DFT results

According to DFT (r2SCAN), the (20-1) surface of CoSi3P3 (space group Cm) (no spin) (remark: may be polar) has an E_surf of 1.39 J/m^2.

At the DFT (r2SCAN) level, the (105) surface of NiPd2Pt2 (space group #139) shows an E_surf of 1.70 J/m^2.

According to DFT (r2SCAN), the (116) surface of Sc2Sn3Bi (space group I41/amd) has an E_surf of 0.69 J/m^2.

According to r2SCAN+U, the (112) surface of Ca5V2O10 (space group #14) has an E_surf of 0.73 J/m^2.

At the DFT (r2SCAN) level, the (110) surface of ScCo2Al (space group #225) shows an E_surf of 1.95 J/m^2.

At the r2SCAN+rVV10 level, the (121) surface of Sr3BSbN2 (space group #62) shows an E_surf of 0.71 J/m^2.

At the DFT (r2SCAN) level, the (120) surface of Zn5TeS4 (space group #82) shows an E_surf of 0.45 J/m^2.

According to DFT-PBEsol, the (112) surface of ZrIn (space group #63) has an E_surf of 1.41 J/m^2.